Task: estimate the r2SCAN+rVV10 result for cluster of 2 Mn atoms on freestanding single-layer MoS<sub>2</sub> with one S vacancy per 16 top-layer S sites (lowest flat-lying form) (remark: the flat form isn't level).
Answer: shortest Mn-Mn distance in the cluster 2.62 Å, min. distance to a surface sulfur atom 2.53 Å, Bader net charge on the supported cluster (positive = electron-deficient) 1.05 e, sum of the Hirshfeld spin moments of the cluster atoms 0.7 μB and cluster–support adhesion energy, E<sub>adh</sub> (gas-phase cluster fixed in the adsorbed geometry as reference, positive for binding) 4.66 eV

Q: What does r2SCAN+rVV10 give for a 3-atom Mn cluster on bare GaAs(110) (lowest heaped or upright form) (remark: an atom lies within the surface)?
A: The shortest Mn-Mn distance in the cluster is 2.80 Å, the min. distance to a surface arsenic atom is 2.46 Å, the Bader net charge on the supported cluster (positive = electron-deficient) is 2.33 e, the sum of the Hirshfeld spin moments of the cluster atoms is 4.0 μB and the cluster–support adhesion energy, E<sub>adh</sub> (gas-phase cluster fixed in the adsorbed geometry as reference, positive for binding) is 6.01 eV.

Q: What does r2SCAN+rVV10 give for cluster of 3 Mn atoms on Ag(111) (lowest flat-lying form)?
A: The shortest Mn-Mn distance in the cluster is 2.74 Å, the min. distance to a surface silver atom is 2.71 Å, the Bader net charge on the supported cluster (positive = electron-deficient) is 1.23 e, the sum of the Hirshfeld spin moments of the cluster atoms is 4.7 μB and the cluster–support adhesion energy, E<sub>adh</sub> (gas-phase cluster fixed in the adsorbed geometry as reference, positive for binding) is 5.10 eV.